Within ωB97M-V//ωB97X-D3(BJ), gaseous AlH2I (name: dihydridoiodoaluminium) is found to have an I 5p contribution to the orbital from which the electron is removed in vertical ionisation of 88 %, a H 1s contribution to the orbital from which the electron is removed in vertical ionisation of 11 % and an rms radius of the hole orbital for vertical ionization of 1.8 angstrom.
Within ωB97M-V//ωB97X-D3(BJ), gaseous InClI2 (name: chlorodiiodoindium) is found to have an I 5p contribution to the orbital from which the electron is removed in vertical ionisation of 97 % and an rms radius of the hole orbital for vertical ionization of 1.9 angstrom.
gaseous AlHI2 (name: hydridodiiodoaluminium) was studied in ωB97M-V//ωB97X-D3(BJ), where its I 5p contribution to the orbital from which the electron is removed in vertical ionisation equals 99 % and its rms radius of the hole orbital for vertical ionization equals 2.5 angstrom.
gaseous GeBr3I (name: tribromoiodogermane) was studied in ωB97M-V//ωB97X-D3(BJ), where its I 5p contribution to the orbital from which the electron is removed in vertical ionisation equals 88 %, its Br 4p contribution to the orbital from which the electron is removed in vertical ionisation equals 11 % and its rms radius of the hole orbital for vertical ionization equals 1.9 angstrom.
gaseous SnBr3I (name: tribromoiodotin) was studied in ωB97M-V//ωB97X-D3(BJ), where its I 5p contribution to the orbital from which the electron is removed in vertical ionisation equals 91 %, its Br 4p contribution to the orbital from which the electron is removed in vertical ionisation equals 8 % and its rms radius of the hole orbital for vertical ionization equals 1.8 angstrom.
Within ωB97M-V//ωB97X-D3(BJ), gaseous NH2I (name: iodoamine) is found to have an I 5p contribution to the orbital from which the electron is removed in vertical ionisation of 72 %, a N 2p contribution to the orbital from which the electron is removed in vertical ionisation of 24 % and an rms radius of the hole orbital for vertical ionization of 1.7 angstrom.
gaseous CCl3I (name: trichloroiodomethane) was studied in ωB97M-V//ωB97X-D3(BJ), where its I 5p contribution to the orbital from which the electron is removed in vertical ionisation equals 89 %, its Cl 3p contribution to the orbital from which the electron is removed in vertical ionisation equals 11 % and its rms radius of the hole orbital for vertical ionization equals 1.7 angstrom.
Within ωB97M-V//ωB97X-D3(BJ), gaseous CHI3 (name: triiodomethane) is found to have an I 5p contribution to the orbital from which the electron is removed in vertical ionisation of 100 % and an rms radius of the hole orbital for vertical ionization of 2.5 angstrom.
gaseous SnCl2I2 (name: dichlorodiiodotin) was studied in ωB97M-V//ωB97X-D3(BJ), where its I 5p contribution to the orbital from which the electron is removed in vertical ionisation equals 98 % and its rms radius of the hole orbital for vertical ionization equals 2.2 angstrom.
gaseous SiHI (name: iodosilylene) was studied in ωB97M-V//ωB97X-D3(BJ), where its I 5p contribution to the orbital from which the electron is removed in vertical ionisation equals 45 %, its Si 3p contribution to the orbital from which the electron is removed in vertical ionisation equals 27 %, its Si 3s contribution to the orbital from which the electron is removed in vertical ionisation equals 16 %, its H 1s contribution to the orbital from which the electron is removed in vertical ionisation equals 10 % and its rms radius of the hole orbital for vertical ionization equals 2.0 angstrom.
gaseous CdI2 (name: cadmium diiodide) was studied in ωB97M-V//ωB97X-D3(BJ), where its I 5p contribution to the orbital from which the electron is removed in vertical ionisation equals 98 % and its rms radius of the hole orbital for vertical ionization equals 1.9 angstrom.
gaseous CoI(CO) (name: carbonyliodocobalt) was studied in ωB97M-V//ωB97X-D3(BJ), where its I 5p contribution to the orbital from which the electron is removed in vertical ionisation equals 72 %, its Co 3d contribution to the orbital from which the electron is removed in vertical ionisation equals 20 % and its rms radius of the hole orbital for vertical ionization equals 1.9 angstrom.
Within ωB97M-V//ωB97X-D3(BJ), gaseous ZnI2 (name: zinc diiodide) is found to have an I 5p contribution to the orbital from which the electron is removed in vertical ionisation of 98 % and an rms radius of the hole orbital for vertical ionization of 2.0 angstrom.
gaseous ZrI4 (name: zirconium tetraiodide) was studied in ωB97M-V//ωB97X-D3(BJ), where its I 5p contribution to the orbital from which the electron is removed in vertical ionisation equals 100 % and its rms radius of the hole orbital for vertical ionization equals 2.8 angstrom.
Within ωB97M-V//ωB97X-D3(BJ), gaseous SiHBrI2 (name: bromodiiodosilane) is found to have an I 5p contribution to the orbital from which the electron is removed in vertical ionisation of 97 % and an rms radius of the hole orbital for vertical ionization of 2.5 angstrom.
gaseous BClI2 (name: chlorodiiodoborane) was studied in ωB97M-V//ωB97X-D3(BJ), where its I 5p contribution to the orbital from which the electron is removed in vertical ionisation equals 98 % and its rms radius of the hole orbital for vertical ionization equals 2.4 angstrom.
Within ωB97M-V//ωB97X-D3(BJ), gaseous BI2 (name: boron diiodide) is found to have an I 5p contribution to the orbital from which the electron is removed in vertical ionisation of 37 %, a B 2p contribution to the orbital from which the electron is removed in vertical ionisation of 34 %, a B 2s contribution to the orbital from which the electron is removed in vertical ionisation of 21 %, a hole-orbital weight outside the occupied free-atom shells (vertical ionization) of 8 % and an rms radius of the hole orbital for vertical ionization of 1.9 angstrom.
Within ωB97M-V//ωB97X-D3(BJ), gaseous SiClBrI2 (name: bromochlorodiiodosilane) is found to have an I 5p contribution to the orbital from which the electron is removed in vertical ionisation of 97 % and an rms radius of the hole orbital for vertical ionization of 2.5 angstrom.
Within ωB97M-V//ωB97X-D3(BJ), gaseous PH2I (name: iodophosphine) is found to have an I 5p contribution to the orbital from which the electron is removed in vertical ionisation of 74 %, a P 3p contribution to the orbital from which the electron is removed in vertical ionisation of 17 %, a P 3s contribution to the orbital from which the electron is removed in vertical ionisation of 5 % and an rms radius of the hole orbital for vertical ionization of 1.9 angstrom.
Within ωB97M-V//ωB97X-D3(BJ), gaseous HfI4 (name: hafnium tetraiodide) is found to have an I 5p contribution to the orbital from which the electron is removed in vertical ionisation of 100 % and an rms radius of the hole orbital for vertical ionization of 2.9 angstrom.
gaseous ReI5 (name: rhenium pentaiodide) was studied in ωB97M-V//ωB97X-D3(BJ) (remark: spin-contaminated), where its I 5p contribution to the orbital from which the electron is removed in vertical ionisation equals 86 %, its Re 5d contribution to the orbital from which the electron is removed in vertical ionisation equals 13 % and its rms radius of the hole orbital for vertical ionization equals 2.1 angstrom.
gaseous CH2BrI (name: bromoiodomethane) was studied in ωB97M-V//ωB97X-D3(BJ), where its I 5p contribution to the orbital from which the electron is removed in vertical ionisation equals 85 %, its Br 4p contribution to the orbital from which the electron is removed in vertical ionisation equals 14 % and its rms radius of the hole orbital for vertical ionization equals 1.9 angstrom.
Within ωB97M-V//ωB97X-D3(BJ), gaseous SiCl2BrI (name: bromodichloroiodosilane) is found to have an I 5p contribution to the orbital from which the electron is removed in vertical ionisation of 85 %, a Br 4p contribution to the orbital from which the electron is removed in vertical ionisation of 11 % and an rms radius of the hole orbital for vertical ionization of 1.9 angstrom.
gaseous BMe2I (name: iododimethylborane) was studied in ωB97M-V//ωB97X-D3(BJ), where its I 5p contribution to the orbital from which the electron is removed in vertical ionisation equals 93 %, its C 2p contribution to the orbital from which the electron is removed in vertical ionisation equals 5 % and its rms radius of the hole orbital for vertical ionization equals 1.6 angstrom.
gaseous SiHCl2I (name: dichloroiodosilane) was studied in ωB97M-V//ωB97X-D3(BJ), where its I 5p contribution to the orbital from which the electron is removed in vertical ionisation equals 90 %, its Cl 3p contribution to the orbital from which the electron is removed in vertical ionisation equals 8 % and its rms radius of the hole orbital for vertical ionization equals 1.7 angstrom.
Within ωB97M-V//ωB97X-D3(BJ), gaseous CFBr2I (name: dibromofluoroiodomethane) is found to have an I 5p contribution to the orbital from which the electron is removed in vertical ionisation of 80 %, a Br 4p contribution to the orbital from which the electron is removed in vertical ionisation of 20 % and an rms radius of the hole orbital for vertical ionization of 2.0 angstrom.
gaseous SiI2 (name: diiodosilylene) was studied in ωB97M-V//ωB97X-D3(BJ), where its I 5p contribution to the orbital from which the electron is removed in vertical ionisation equals 55 %, its Si 3p contribution to the orbital from which the electron is removed in vertical ionisation equals 22 %, its Si 3s contribution to the orbital from which the electron is removed in vertical ionisation equals 21 % and its rms radius of the hole orbital for vertical ionization equals 2.3 angstrom.
gaseous AsI3 (name: arsenic triiodide) was studied in ωB97M-V//ωB97X-D3(BJ), where its I 5p contribution to the orbital from which the electron is removed in vertical ionisation equals 71 %, its As 4p contribution to the orbital from which the electron is removed in vertical ionisation equals 19 %, its As 4s contribution to the orbital from which the electron is removed in vertical ionisation equals 9 % and its rms radius of the hole orbital for vertical ionization equals 2.5 angstrom.
Within ωB97M-V//ωB97X-D3(BJ), gaseous AlFI2 (name: fluorodiiodoaluminium) is found to have an I 5p contribution to the orbital from which the electron is removed in vertical ionisation of 99 % and an rms radius of the hole orbital for vertical ionization of 2.5 angstrom.
gaseous CaI2 (name: calcium diiodide) was studied in ωB97M-V//ωB97X-D3(BJ), where its I 5p contribution to the orbital from which the electron is removed in vertical ionisation equals 98 % and its rms radius of the hole orbital for vertical ionization equals 2.2 angstrom.
gaseous SiHFClI (name: chlorofluoroiodosilane) was studied in ωB97M-V//ωB97X-D3(BJ), where its I 5p contribution to the orbital from which the electron is removed in vertical ionisation equals 92 %, its Cl 3p contribution to the orbital from which the electron is removed in vertical ionisation equals 5 % and its rms radius of the hole orbital for vertical ionization equals 1.6 angstrom.